Calculated properties

compound, symmetry, case, functional, result
TiNbGe2, Amm2, "+1.5% biaxial strain in the (100) plane, other dimensions held", PBEsol, "density of states at the Fermi level 0.517 states/eV per atom; mean Fermi velocity 5.094 10⁵ m/s; energy relative to the unstrained cell 6.572 meV/atom; mean in-plane stress, positive in tension 4.306 GPa"
ZrCr2N3, Immm, -, r2SCAN+rVV10, density of states at the Fermi level 0.186 states/eV per atom; spin polarisation near the Fermi level -20.71 %; largest spin moment on one atom 2.348 μB
Ni6BPb2, #189, -, r2SCAN, density of states at the Fermi level 0.491 states/eV per atom
ordered Hf0.5Ti0.5N, #59, pressurized to 4.5 GPa, LDA, density of states at the Fermi level 0.293 states/eV per atom